First-principles data

According to r2SCAN with HSE06's shift, a-Si–Y–La–O–N (27.5 at.% Si, 6.8 at.% Y, 5.6 at.% La, 33.1 at.% O and 27 at.% N) (remark: a learned potential made the glass) has a RI at 633 nm of 1.931.

According to r2SCAN, amorphous Si oxynitride with 13% N (remark: a learned potential made the glass) has a static relative permittivity of 4.42.

At the r2SCAN+rVV10 level, a-GeTeS (atomic ratio Ge:Te:S = 20:45:35) (remark: a learned potential made the glass) shows a mass density (ρ) of 4.355 g/cm^3, a modulus of elasticity in tension of 19.3 GPa, an average CN of 2.45, a bond length averaged over all bonds of 2.465 angstrom and a per-atom formation energy of -0.0996 eV/atom.

At the r2SCAN with HSE06's shift level, a-GeTeSe (atomic ratio Ge:Te:Se = 48:5:47) (remark: a learned potential made the glass; this method failed a lab check: Tauc gap, between like materials) shows a calculated optical gap E_opt from Tauc extrapolation of 0.861 eV.